r²SCAN with HSE06 band edges run on Sr5Ga6O14 (space group P2_1/c), N_O, Wyckoff position 4e at (0.34, 0.24, 0.64) finished: (3+/2+) defect level above the top of the valence band = 0.41 eV, (3+/2+) defect level below the bottom of the conduction band = 4.36 eV, (0/-) defect level above the top of the valence band = 2.58 eV, (0/-) defect level below the bottom of the conduction band = 2.19 eV
r²SCAN+rVV10 with HSE06 band edges run on β-GeSe2, N_Se, Wyckoff position 4e at (0.43, 0.17, 0.4) finished: (0/-) defect level above the top of the valence band = 0.81 eV, (0/-) defect level below the bottom of the conduction band = 1.63 eV
r²SCAN+rVV10 with HSE06 band edges run on C6H5K2NaO7 (space group P-1), v_H, atomic position 2i: 0.28, 0.7, 0.89 (remark: further charges may be stable) finished: (+/0) defect level above the top of the valence band = 2.66 eV, (+/0) defect level below the bottom of the conduction band = 3.58 eV, (0/-) defect level above the top of the valence band = 3.41 eV, (0/-) defect level below the bottom of the conduction band = 2.83 eV
r²SCAN with HSE06 band edges run on dmitryivanovite (CaAl2O4), N_O, Wyckoff position 4e at (0.21, 0.07, 0.04) finished: (0/-) defect level above the top of the valence band = 3.05 eV, (0/-) defect level below the bottom of the conduction band = 3.21 eV
HSE06 run on 4H-SiC (space group P6_3mc), Ti_Si-P_Si complex finished: (+/0) defect level above the top of the valence band = 2.44 eV, (+/0) defect level below the bottom of the conduction band = 0.70 eV
HSE06 run on AlSnSbO6 (space group P-31c), O vacancy (remark: further charges may be stable) finished: (2+/+) defect level above the top of the valence band = 2.31 eV, (2+/+) defect level below the bottom of the conduction band = 1.25 eV, (+/0) defect level above the top of the valence band = 2.36 eV, (+/0) defect level below the bottom of the conduction band = 1.20 eV
HSE06 run on orthorhombic inverse perovskite Ca3SiO (space group Pnma), Tm_Ca, Wyck. 4c, x/a = -0.0, y/b = 0.25, z/c = 0.04 (remark: further charges may be stable; 4f levels left out) finished: (+/0) defect level above the top of the valence band = 0.61 eV, (+/0) defect level below the bottom of the conduction band = 0.00 eV
r²SCAN+rVV10 with HSE06 band edges run on ScSbTe3 (space group Pnma), Sb_Te, Wyck. 4c, x/a = 0.29, y/b = 0.25, z/c = 0.21 finished: (0/-) defect level above the top of the valence band = 0.17 eV, (0/-) defect level below the bottom of the conduction band = 0.98 eV
r²SCAN with HSE06 band edges run on Na3AgO2 (space group Ibam), H_i finished: (+/0) defect level above the top of the valence band = 1.44 eV, (+/0) defect level below the bottom of the conduction band = 0.84 eV, (0/-) defect level above the top of the valence band = 1.99 eV, (0/-) defect level below the bottom of the conduction band = 0.28 eV
r²SCAN with HSE06 band edges run on AlVO4 (space group I-4), Mg on Al's site (remark: further charges may be stable) finished: (0/-) defect level above the top of the valence band = 1.75 eV, (0/-) defect level below the bottom of the conduction band = 3.27 eV
HSE06 run on Ag3BiO3 (space group I4_1), C_O, Wyckoff position 8b at (0.04, 0.91, 0.66) finished: (2+/+) defect level above the top of the valence band = 0.69 eV, (2+/+) defect level below the bottom of the conduction band = 1.93 eV
HSE06 run on alpha-Bi2Ti4O11, F_O, Wyckoff position 8f (0.18, 0.26, 0.72) (remark: further charges may be stable) finished: (+/0) defect level above the top of the valence band = 3.60 eV, (+/0) defect level below the bottom of the conduction band = 0.00 eV
r²SCAN with HSE06 band edges run on MgSO4 (space group Cmcm), C on O's site, site 8f at 0 0.25 0.06 finished: (2+/+) defect level above the top of the valence band = 2.37 eV, (2+/+) defect level below the bottom of the conduction band = 5.42 eV, (+/0) defect level above the top of the valence band = 3.24 eV, (+/0) defect level below the bottom of the conduction band = 4.54 eV, (-/2-) defect level above the top of the valence band = 5.86 eV, (-/2-) defect level below the bottom of the conduction band = 1.93 eV
PBE0 run on monoclinic HfO2 (space group P21/c), Ti on Hf's site next to interstitial N (remark: Ti_Hf–N_i(+5) may not be converged; Ti_Hf–N_i can rearrange into a lower defect) finished: (5+/3+) defect level above the top of the valence band = 0.69 eV
r²SCAN with HSE06 band edges run on Cu2CdSnSe3S (space group Cm), Ni on Sn's site finished: (0/-) defect level above the top of the valence band = 0.36 eV, (0/-) defect level below the bottom of the conduction band = 0.37 eV
HSE06 run on α-quartz SiO2 (space group P3221), S on O's site next to interstitial O (remark: S_O–O_i(+2) has rearranged away from the named sites; the host may rearrange around S_O–O_i(+2)) finished: (2+/+) defect level above the top of the valence band = 0.89 eV, (2+/+) defect level below the bottom of the conduction band = 6.89 eV
r²SCAN+rVV10 with HSE06 band edges run on CdInPSe (space group R3m), Se on P's site finished: (+/0) defect level above the top of the valence band = 1.35 eV, (+/0) defect level below the bottom of the conduction band = 0.01 eV
r²SCAN+rVV10 with HSE06 band edges run on Be(H2PO2)2 (space group P4_12_12), Al_Be finished: (+/0) defect level above the top of the valence band = 5.63 eV, (+/0) defect level below the bottom of the conduction band = 1.88 eV, (0/-) defect level above the top of the valence band = 5.78 eV, (0/-) defect level below the bottom of the conduction band = 1.74 eV
HSE06 run on GaAlN2 (space group Pmc21), interstitial H finished: (+/-) defect level above the top of the valence band = 3.08 eV, (+/-) defect level below the bottom of the conduction band = 1.29 eV
r²SCAN with HSE06 band edges run on La3BO3N2 (space group Pnma), N on O's site, site 4c at 0.4 0.25 0.42 finished: (0/-) defect level above the top of the valence band = 0.76 eV, (0/-) defect level below the bottom of the conduction band = 1.39 eV
r²SCAN with HSE06 band edges run on La6MoO12 (space group R-3), interstitial Mo (remark: further charges may be stable) finished: (3+/2+) defect level above the top of the valence band = 2.66 eV, (3+/2+) defect level below the bottom of the conduction band = 1.06 eV
r²SCAN with HSE06 band edges run on Ba2(BO3)Br (space group P-3m1), H_i finished: (+/-) defect level above the top of the valence band = 3.03 eV, (+/-) defect level below the bottom of the conduction band = 1.85 eV
r²SCAN+rVV10 with HSE06 band edges run on K3PaSn2S6 (space group C2/m), v_S, atomic position 4i: 0.26, 0, 0.71 (remark: further charges may be stable) finished: (2+/+) defect level above the top of the valence band = 0.79 eV, (2+/+) defect level below the bottom of the conduction band = 1.27 eV
HSE06 run on Sr(OH)2 (space group Pnma), Y_Sr finished: (+/0) defect level above the top of the valence band = 5.75 eV, (+/0) defect level below the bottom of the conduction band = 0.17 eV, (0/-) defect level above the top of the valence band = 5.86 eV, (0/-) defect level below the bottom of the conduction band = 0.06 eV